Computed values

1. Si (Ia-3, no. 206), substitutional chromium dopant (CrSi), 1 of 64 replaced: DFT-LDA (remark: doubtful: the moment doesn't fit the electron count, so bands are partly filled on this k-mesh) total spin moment per cell 2.27 μ_B, largest on-site spin moment 2.294 μ_B
2. Al3Rh2Ti, film, in (110) orientation,, film thickness ~8 Å, plane indexed on the ordered lattice, Ru replacing the outermost Al atoms: DFT (PBEsol) E_vac − E_F 4.83 eV
3. CuGa3Ir4 (I4/mmm, no. 139), neutral gallium-on-copper antisite (GaCu), supercell size: 32 atoms: HSE06 hybrid DFT N(E) within ~0.4 eV of E_F 0.179 states/eV per atom
4. Cu4Sn (P4/nbm, no. 125): DFT (PBEsol) N(E) within ~0.4 eV of E_F 0.309 states/eV per atom, max. Γ phonon freq. (computed cell) 270.7 1/cm